Calculated properties

Formula & Space group & System & Functional & Remark & Result \\
\hline
FeNiAl5 & Cmcm, #63 & - & r2SCAN & - & magnetic moment per atom 0.00 μB/atom \\
ordered In0.5Ga0.5N(102) surface & I-42d, #122 & - & r2SCAN & - & valence band maximum below the vacuum level 5.55 eV \\
YPd2B2C(112) surface & I4/mmm, #139 & - & r2SCAN & - & WF 4.11 eV \\
Zr2AgCd & P4mm, #99 & - & r2SCAN & - & bulk elastic modulus 94 GPa \\
Zn3BeSe4 & I-42m, #121 & temperature: 300, grain: 20 & Boltzmann equation in r2SCAN & - & directionally averaged lattice thermal conductivity κL at 300 K from the r2SCAN phonon BTE 15.14 W/mK; smallest eigenvalue of the κL tensor at 300 K (r2SCAN-BTE) 14.60 W/mK; lattice thermal conductivity anisotropy ratio κ_max/κ_min at 300 K (BTE, r2SCAN) 1.06; mean relative phonon linewidth at 300 K (BTE, r2SCAN) 0.67 %; relative coherence contribution to the lattice thermal conductivity at 300 K (BTE, r2SCAN) 0.71 %; average lattice thermal conductivity at 300 K for a grain size of 20 nm (r2SCAN) 2.96 W/mK \\
ordered ScIn0.75Al0.25 & P4/mmm, #123 & - & vdW-DF-cx & the magnetic order is undecided & magnetic moment per atom 0.00 μB/atom \\
Na3SbO4 & P2/c & - & r2SCAN+rVV10 & - & magnetic moment per atom 0.00 μB/atom \\
Sr2MgGe2N2 & P21/m & (101) surface & r2SCAN & - & WF 2.67 eV \\